bromargyrite (AgBr), (001) facet, 5.8 Å film by GGA-PBE => average nearest-neighbor distance 2.809 angstrom, height difference between the highest and lowest nuclei in the film 3.206 angstrom, shortest interatomic distance 2.809 angstrom
CrB-type CaSi in Cmcm, (001) facet, 11.7 Å film by GGA-PBE => average nearest-neighbor distance 2.748 angstrom, height difference between the highest and lowest nuclei in the film 10.22 angstrom, shortest interatomic distance 2.381 angstrom
InGaAlBSb4 in Cm, (010) surface, 4.3 Å film by GGA-PBE => average nearest-neighbor distance 2.455 angstrom, height difference between the highest and lowest nuclei in the film 3.865 angstrom, shortest interatomic distance 2.210 angstrom
NaBiSe₂ in R3m, (112̄0) facet, 7.4 Å film by GGA-PBEsol => average nearest-neighbor distance 2.671 angstrom, height difference between the highest and lowest nuclei in the film 5.138 angstrom, shortest interatomic distance 2.571 angstrom
TlAlPAs in P3m1, (112̄0) facet, 8.2 Å film by GGA-PBEsol => average nearest-neighbor distance 2.428 angstrom, height difference between the highest and lowest nuclei in the film 6.775 angstrom, shortest interatomic distance 2.319 angstrom
TaMoC₂ in P6̄m2, (112̄0) facet, 4.4 Å film by GGA-PBEsol => average nearest-neighbor distance 2.078 angstrom, height difference between the highest and lowest nuclei in the film 2.785 angstrom, shortest interatomic distance 2.026 angstrom
VTeSe in P3m1, sheet, 1 layer by PBE+D3(BJ) => average nearest-neighbor distance 2.549 angstrom, thickness t measured between outermost atomic centres 3.324 angstrom, a-axis lattice constant 3.426 angstrom
NaCl-type SrTe, (110) facet, 7.0 Å film by GGA-PBEsol => average nearest-neighbor distance 3.254 angstrom, height difference between the highest and lowest nuclei in the film 4.733 angstrom, shortest interatomic distance 3.201 angstrom